First-principles data

1. rhodium aluminide (RhAl) (space group Pnma), (101) surface plane: r2SCAN specific surface energy 1.8 J/m²
2. Hf8C4N3(010) surface (space group C2/m): r2SCAN+rVV10 specific surface energy 2.1 J/m²
3. ErY2CuO6(1-10) surface (space group P1): r2SCAN specific surface energy 1.0 J/m²
4. tungsten hexaazide (W(N3)6) (space group P-3), (01-12) surface plane: r2SCAN+rVV10 (remark: perhaps lowered by a distortion) specific surface energy 0.1 J/m²
5. zinc cyanamide (ZnCN2) (space group I-42d), (110) surface plane: r2SCAN+rVV10 specific surface energy 0.5 J/m²
6. Ta3W5Mo4(11-1) surface (space group C2/m): PBEsol specific surface energy 3.3 J/m²
7. Zn15GeS16 (space group I-43m), (110) surface: r2SCAN (remark: perhaps lowered by a distortion) specific surface energy 0.7 J/m²
8. Ta3VNi2(100) surface (space group Fmm2): r2SCAN specific surface energy 2.8 J/m²